Computed values

crystal & symmetry & system & functional & remark & result \\
\hline
interstitial O near the interface of amorphous Al2O3 on monolayer MoS2 & - & 0.2 Å into the monolayer MoS2 from interface 1, bonded to 1 S at charge 0, bonded to 1 Al + 1 S at charge -2, Fermi level at the VBM of monolayer MoS2, against O2 molecules & HSE06+D3(BJ) & one site in one model; includes a wider rearrangement of the stack; not converged with the cell's size; not checked against measurements & defect formation energy in charge state -1 1.57 eV; defect formation energy in charge state -2 3.81 eV \\
O interstitial in amorphous In-Zn-O (In:Zn = 1:5) & - & site mean, EF set to the CBM, μ = ½E(O₂) & HSE06 hybrid DFT & a learned potential made the glass; not checked against measurements, and a related check on crystals missed & formation energy in charge state -2 -0.68 eV \\
Ru(CO) on Ru(101̄5) with 11.8 preadsorbed O atoms per nm² & - & supercell area of 1.35 nm² & optB88-vdW//rev-vdW-DF2 & the same calculation in rev-vdW-DF2 missed its lab check on clean surfaces; the layer rearranges into a higher form than its reference, and a lower one may exist; the search may have missed a lower arrangement of the layer & formation energy taking Ru(s), CH₄(g), H₂O(g) and H₂(g) as the reference states 1.36 eV; coverage-induced change in adsorption energy from the clean surface (positive if weaker) 0.36 eV \\
Ir(C2H4)2Cp adsorbed on Ir(111) precovered with 5.6 NH per nm² & - & supercell area of 1.61 nm² & rev-vdW-DF2 & this method missed its lab check on clean surfaces; the search may have missed a lower arrangement of the layer & formation energy (against Ir(C2H4)2Cp(g)) -0.91 eV \\
CO-precovered Rh(111) (9.9 CO per nm²) with adsorbed OOH & - & supercell area of 1.01 nm² & RPBE//rev-vdW-DF2 & the same calculation in rev-vdW-DF2 missed its lab check on clean surfaces; an adsorbed state may be short-lived & formation energy with H₂O(g) and H₂(g) as reference states 4.50 eV \\
BOC(CH3)(CHC(CH3)(O)) adsorbed on Pt(111) & - & - & r2SCAN+rVV10//rev-vdW-DF2 & the same calculation in rev-vdW-DF2 missed its lab check & formation energy referenced to gas-phase BH₃, H₂O, CH₄ and H₂ 2.01 eV \\
IrSi (iridium monosilicide) & Pnma, orthorhombic & point defect V_Si×, chemical potentials bounded by the elemental phases or spontaneous vacancy formation, competing compounds not considered & RPBE on r2SCAN geometries & not checked against measurements & Ir-rich formation energy 1.91 eV; Si-rich formation energy 3.24 eV \\
interstitial fluorine in amorphous In₂O₃ & - & site where it relaxes to a fluoride ion in the -1 charge state, d(F–In) = 2.21, 2.22, 2.44 Å, EF = EC, μ_F = ½E(F₂) & HSE06 hybrid DFT & a learned potential made the glass; not checked against measurements; one site in one model & formation energy in charge state -1 -2.87 eV \\